DFT results

According to HISS, Co<sub>i</sub> in 4H-SiC in No. 186 (net magnetization 2 μB (q = +1), 1 μB (q = 0), metastable geometry for q = 0) (remark: one charge is never the lowest (negative U); a lower electronic state was found; one vibration describes it poorly; such barriers missed their lab check, and real ones can be far lower) has a ΔE<sub>b</sub> for electron capture, q = +1 (classical, from potential energy curves along the configuration coordinate) of 0.05 eV, an E<sub>b</sub> (Marcus), electron capture, q = +1 of 0.03 eV and a Marcus barrier for hole capture in charge state 0 of 0.75 eV.
According to HISS, self-trapped holes (a peroxide at charge +2) in amorphous In-Ga-Zn oxide (In:Ga:Zn = 1:2:1) (on atoms within a few Å of an O site at the top of the valence band, originally bonded to Ga at 1.78 Å, Zn at 1.96 Å, In at 2.02 Å) (remark: a learned potential made the glass; not checked against measurements, and a related check on crystals missed; a single hole may be bound too weakly; one site in one model; includes a lasting rearrangement of the glass) has an effective correlation energy U_eff of -0.63 eV.
According to ωB97X-D3(BJ), gaseous Ru(C2H4)(CO) (name: carbonyl(ethylene)ruthenium) (remark: a ground state's spin is unsure) has a smallest ruthenium–carbon internuclear separation (central atom to ligand) of 1.768 angstrom, a longest center-to-ligand Ru–C distance of 2.050 angstrom and a C-Ru-C2H4 angle of 92 degrees.
According to ωB97M-V//ωB97X-D3(BJ), the gas-phase electron-impact dissociative ionization GeH(NH<sub>2</sub>)<sub>3</sub> + e⁻ → NH<sub>2</sub>⁺ + GeH(NH<sub>2</sub>)<sub>2</sub> + 2e⁻ (remark: not checked against measurements) has a thermodynamic threshold energy at 0 K of 14.81 eV.
According to PBEsol on r2SCAN geometries, shear displacement of 1/6[11-2] across the (111) slip plane in InAs in No. 216 (glide set, ε<sub>xx</sub> = ε<sub>yy</sub> = −2% with z along the slip-plane normal) (remark: not checked against measurements) has an unstable stacking-fault energy, relaxed only along the normal of 1098 mJ/m² and a generalized stacking fault energy (GSFE) at the end of the slip path, relaxed only normal to the fault plane of 30.4 mJ/m².
According to scalar-relativistic MP2, the Mn–Co pair (neutral atoms, isolated) (head-on impact, CM-frame energies, lowest electronic state obtained) (remark: not checked against measurements; less sure, as one determinant describes the pair poorly; far from CCSD(T), as second order isn't enough) has a minimum interatomic separation R<sub>min</sub> in a collision at 3 eV of 1.315 angstrom.
At the r2SCAN level, a Ga atom (neighbours O at 1.83, 1.83, 1.84 and 1.86 Å; nearest metal Ga at 2.84 Å; 4.58 Å from the defect) at an O vacancy (charge +1; the missing O was bonded to 1 In and 2 Ga; nearest metals Ga at 1.8 Å, In at 1.9 Å, Ga at 2.8 Å, Ga at 3.2 Å and Ga at 3.6 Å) in amorphous In-Ga-Zn oxide (In:Ga:Zn = 2:3:1) (remark: a learned potential made the glass; this form is never the stable one in HSE06) shows a s-projected atomic spin population (PAW sphere) of 0.002 electrons, a p spin population ρ<sub>p</sub> inside the atom's PAW sphere of 0.001 electrons and a d component of the site-projected spin magnetisation (PAW sphere) of 0.001 electrons.
According to PBE0-D3(BJ)//ωB97X-D3(BJ), gas-phase dissociative attachment (e + RuO(OH)<sub>2</sub> → OH + RuO(OH)⁻) (remark: not checked against measurements; a ground state's spin is unsure) has a thermodynamic threshold energy at 0 K of 2.00 eV.
According to r2SCAN, MoSi<sub>2</sub> in No. 139 has a mean Bader charge on molybdenum of 0.15 e and a mean Bader charge on silicon of -0.08 e.
At the HSE06 level, Sn<sub>Bi</sub> in Aurivillius-phase SrBi<sub>2</sub>Ta<sub>2</sub>O<sub>9</sub> in No. 36 shows a Sn–O nearest-neighbour bond length for charge +1 of 1.98 angstrom, a Sn dopant offset from the lattice site at q = +1 of 0.45 angstrom, a Sn–O nearest-neighbour bond length for charge -1 of 2.18 angstrom and a Sn dopant offset from the lattice site at q = -1 of 0.08 angstrom.
According to TASK on r2SCAN geometries, heavily S-doped GaN (P6₃mc) at a doping level of 9.2×10²⁰ cm⁻³ (2.08% of N replaced) (regularly spaced neutral dopants, constrained to the pristine r2SCAN cell, no SO coupling) (remark: not checked against measurements) has a no. of mobile electrons per dopant atom of 1.
According to rev-vdW-DF2//r2SCAN+rVV10, the reaction H(surface) + 1/2 Br2(g) → Br(surface) + 1/2 H2(g) on Si(111) with one H on every top Si atom after H→Br exchange of 0.9 per nm² (surface area of 1.15 nm² per cell) (remark: r2SCAN+rVV10 missed its lab check on metals) has an integral reaction energy at this coverage, averaged from zero coverage of -1.40 eV.
According to RPBE, a single oxygen atom on the (111) face of iridium (remark: not checked against measurements) has an adatom binding energy relative to the free atom (negative = bound) of -4.295 eV.
At the rev-vdW-DF2//r2SCAN+rVV10 level, SiMe4 adsorbed on hydroxylated α-Al2O3(0001), with 15.3 bridging OH per nm² (associative (non-dissociative) adsorption at 0.73 nm⁻²) (remark: not checked against measurements) shows an adsorption energy E<sub>ads</sub> (negative = exothermic) of -0.39 eV.
According to ωB97M-V//ωB97X-D3(BJ), the gas-phase dissociative ionization e⁻ + Co(CO)2(NO)(PH3) → Co(CO)2(PH3)⁺ + NO + 2 e⁻ (remark: not checked against measurements; far from the other functionals; spin-contaminated) has a thermodynamic threshold energy at 0 K of 7.86 eV.
At the r2SCAN+rVV10 level, a Si atom (bonded to 2 H, and to 2 Ru of the surface) of intact adsorbed SiH2 on bare RuAl(110) (coverage 1.00 per nm²) (remark: at best metastable, as a reacted form is lower) shows a d(Si–H) of 1.50 angstrom, an adsorbate–substrate bond distance d(Si–Ru) of 2.39 angstrom and a vertical offset Δz from the highest non-H atom of the pre-adsorption surface of 1.9 angstrom.
According to r2SCAN molecular dynamics, the recoil ejection of HfF from the surface of fluorinated monoclinic HfO2(001), with 7.6 bridging F per nm² (kick along the outward normal to the group HfF as a whole with ligands that it shared with its neighbours, which has 4 Hf-O, 1 Hf-F and 1 F-Hf bonds to the surface and whose Hf lies 1.13 Å below the highest atom, 1.06 nm² cell at 0 K, one trajectory after a recoil of 14.26 eV) (remark: may be off, as the trajectory didn't conserve energy well) has a normal kinetic energy of HfF at 15.18 fs of 11.84 eV, a normal kinetic energy of HfF at 31.57 fs of 9.03 eV, a normal kinetic energy of HfF at 49.51 fs of 6.86 eV, a normal kinetic energy of HfF at 69.26 fs of 4.47 eV, a normal kinetic energy of HfF at 98.45 fs of 1.97 eV and a normal kinetic energy of HfF at 137.65 fs of 1.58 eV.
According to r2SCAN+rVV10, the reaction [C6H5O]* + MoCl5 → Cl* + [C6H5O]MoCl4* at a full inhibitor layer of phenol (bound by phenol → C6H5O* + ½ H2; 2.6 per nm²) on bare molybdenum(110) (A = 1.54 nm² per cell) (remark: not checked against measurements; the adsorbed precursor is ionized, so this holds only at about one per cell) has an activation energy E<sub>a</sub> referenced to the adsorbed state of 0.72 eV.
According to transition-state theory on ωB97M-V//r2SCAN+rVV10, the reaction Ru(tmm)(CO)3 → Ru(tmm)(CO)2* + CO (Ru(tmm)(CO)3 = tricarbonyl(trimethylenemethane)ruthenium) at a full inhibitor layer of tris(dimethylamino)(methyl)silane (bound by SiMe(NMe2)3 + H* → SiC5H15N2* + C2H7N; 1.4 per nm²), less one molecule per cell, on a-SiO<sub>2</sub> with an OH site density of 4.1 sites/nm² (1.45 nm² supercell, gas pressure 10 Pa) (remark: not checked against measurements; an unconfirmed saddle; one patch of a glass that a learned potential made; the slab has a lower form; with estimated vibrations) has a log10 of the net turnover frequency in s⁻¹ at 150 °C, neglecting competing reactions of -12.0, a log10 of the net turnover frequency in s⁻¹ at 250 °C, neglecting competing reactions of -10.1 and a log10 of the net turnover frequency in s⁻¹ at 350 °C, neglecting competing reactions of -8.7.
At the r2SCAN level, a Si vacancy with added H near the interface of SiO2 on the polar faces of 4H-SiC (3.2 Å deep in 4H-SiC, interface 1, Si-face (0001) 4H-SiC/SiO<sub>2</sub>) (remark: one site in one model; the defect moves or rebonds away from this site; not checked against measurements) shows a H binding energy at fixed charge state q = +2 (free-atom reference, positive = bound) of 2.32 eV, a H binding energy at fixed charge state q = +1 (free-atom reference, positive = bound) of 3.41 eV and a H binding energy E<sub>b</sub> (vs. free atom, positive = bound, E<sub>F</sub> at the 4H-SiC VBM) of 2.62 eV.
According to PBEsol, H hopping between interstitial positions in anatase TiO<sub>2</sub> in No. 141 (path: the lowest for long-range travel within one plane, charge +1) (remark: a rival form or path lies close; not checked against measurements) has a pressure derivative of the migration barrier, dE_m/dP of 0.6 Å3, a dE_m/dε for in-plane biaxial strain, (001) plane (ε > 0 in tension) of -36 meV/%, a lowest (signed) strain coefficient of the migration energy among orientations, under uniaxial tension along [100] of -32 meV/% and a largest (most positive) strain coefficient of the migration energy among orientations, under uniaxial tension along [100] of 2 meV/%.
At the r2SCAN+rVV10 level, Zn-doped puckered GeSe monolayer, Zn on the Ge sublattice, free-standing (remark: not checked against measurements) shows a formation energy when neutral (from hcp Zn and diamond-structure Ge) of -0.65 eV.
According to r2SCAN+rVV10 with HSE06 band edges + a hydrogenic model with r2SCAN's band mass, Cl<sub>O</sub> in tetragonal SnO (growth conditions chosen to minimise the dopant's formation energy, chemical potentials of -1.82 eV (Cl) and -2.93 eV (O) referenced to the elements) (remark: an unsure finite-size correction; not converged with the cell's size; not checked against measurements) has a formation energy at the VBM for charge state 0 of 2.38 eV.
At the r2SCAN+rVV10 on rescaled rev-vdW-DF2 geometries level, one Sn-for-Si substitution 1.5 Å deep in IrSi(011) with Si termination (b < a < c setting) (remark: the same calculation in rev-vdW-DF2 missed its lab check on pure metals; metastable, as the impurity lies lower away from the site; reference state: a whole plane shifted sideways, so it may depend on the slab's size) shows a seg. energy (ref. like site at depth 4.5 Å, negative favors this site) of 0.16 eV.
According to ωB97M-V/SMD//B3LYP-D4 with 12 explicit outer waters, the formation of [TiO(C<sub>2</sub>H<sub>3</sub>O<sub>2</sub>)<sub>2</sub>(H<sub>2</sub>O)<sub>2</sub>] and H<sub>2</sub>O from [Ti(C<sub>2</sub>H<sub>3</sub>O<sub>2</sub>)(OH)<sub>3</sub>(H<sub>2</sub>O)] and C<sub>2</sub>H<sub>4</sub>O<sub>2</sub> in aqueous solution (ligand, in any protonation state: acetate) (remark: not checked against measurements, and ωB97M-V/SMD's mean absolute error on binding constants is 1.8 log units) has a base-10 logarithm of the equilibrium constant at 25 °C of 3.5 and a standard free energy of reaction (ΔG°_r, 25 °C) of -19.8 kJ mol⁻¹.
According to PBEsol on r2SCAN geometries, an interstitial Tl solute atom in organically modified silicate glass (SiCOH) with two methyl groups to every three Si (charge state +1, averaged over cells) (remark: not checked against measurements; the glass is a bond-switching model) has a barrier to diffuse 10 Å from its lowest-energy site of 0.74 eV.
At the ωB97X-D3(BJ) level, gaseous ZrCl4(SMe2)⁻ (doublet, anion of: tetrachloro(dimethyl sulfide)zirconium) shows a Zr Hirshfeld charge of 0.29 e, a Hirshfeld q<sub>min</sub>(Cl) of -0.37 e, a most positive Hirshfeld charge on a single Cl atom of -0.32 e, a Hirshfeld charge on the dimethyl sulfide ligand of 0.06 e, a Hirshfeld N<sub>α</sub> − N<sub>β</sub> for the Zr atom of 0.79 and a minimum stockholder (Hirshfeld) spin population at an individual Cl atom of 0.02.
At the HSE06 on r2SCAN geometries level, an O atom (bonded to 4 In; 2.83 Å from the defect) at interstitial H (charge -1; as a hydroxyl; nearest metals In at 2.4 Å, In at 2.5 Å, Ga at 2.8 Å, In at 2.9 Å and In at 3.0 Å) in amorphous In-Ga oxide (In:Ga = 1:1) (remark: such values missed their lab check; a learned potential made the glass; it may ionize in a larger cell; metals trap two of the electrons, and in HSE06 such forms are almost never as stable as charge +1; includes a lasting rearrangement of the glass) shows a ¹⁷O quadrupolar coupling constant C_Q of 1.95 MHz.
At the LAK with a full core hole on r2SCAN geometries level, an O atom (of a hydroxyl; neighbours In at 2.13 Å (which has 6 O), In at 2.27 Å (6 O), In at 2.30 Å (6 O); H at 1.003 Å; 1.0 Å from the defect) at interstitial H (charge +1; as a hydroxyl; nearest metals In at 2.5 Å, In at 2.7 Å, In at 2.7 Å, In at 2.9 Å and In at 3.0 Å) in amorphous oxide of In and Ga in the atomic ratio 3:1 (1 eV line broadening, absolute energy scale set by the measured peak of ZnO) (remark: such values missed their lab check; a learned potential made the glass; includes a lasting rearrangement of the glass) shows a rising-edge energy at 0.25 Mb in the O K-edge absorption spectrum of 533.70 eV, a centre of gravity of the oxygen K-edge X-ray absorption spectrum over 528–548 eV of 539.17 eV, a location of the 1st of 2 maxima in the O K-edge absorption cross-section of 535.5 eV and an absorption peak position E<sub>peak</sub> at the O K edge (peak 2 of 2) of 539.5 eV.
According to PBEsol + non-self-consistent spin-orbit coupling on rescaled r2SCAN geometries, an isolated 0.94 nm thick (10-10) slab of Ru in No. 194 (8 atomic layers, both surfaces Ru-terminated and cleaved 0.78 Å above the next layer, T = 300 K, transport along [1-210]) (remark: not checked against measurements; functionals differ widely on its moments) has a G<sub>ball</sub>/W of 16.0 G₀/nm, a Sharvin conductance per unit area of 1.33 ×10¹⁵ S/m², a conductance per unit cross section relative to bulk in the ballistic limit of 0.912 and a CRTA conductivity divided by the bulk value at identical τ of 0.600.
According to ωB97M(2)//PBE0-D3(BJ), the gas-phase reaction Ru(chd)(CO)3 → Ru(CO)3 + chd (chd: 1,3-cyclohexadiene) (remark: not checked against measurements) has a molar reaction enthalpy at 298 K of 304.5 kJ mol⁻¹.
According to HSE06, Zn<sub>In</sub>–V<sub>In</sub> in cubic In<sub>2</sub>O<sub>3</sub> (charge -1, spin 1/2, on the In site with 6 O at a mean 2.18 Å and the In site with 6 O at a mean 2.19 Å, about C1 symmetry, nucleus: In with 5 O at 2.09 to 2.20 Å, 3.36 Å from the atom with the most spin) (remark: the isotropic part lacks core polarization) has an isotropic hyperfine coupling constant a<sub>iso</sub> for ¹¹⁵In of -30.6 MHz and a ¹¹⁵In anisotropic HF coupling A<sub>aniso</sub> (A∥ = A<sub>iso</sub> + 2A_aniso) of 1.58 MHz.